Calculated properties

r2SCAN on HSE06 geometries run on AsGa, As_Ga–Ga_As center, charge -1, spin 1/2, about C3v symmetry, nucleus: As with 3 Ga at 2.46 Å and 1 As at 2.52 Å, with the most spin, mean of 3 alike (remark: this charge is never the stable one) finished: ⁷⁵As nuclear quadrupole coupling constant = 86.7 MHz, net spin within the atom's Voronoi cell = 0.147 electrons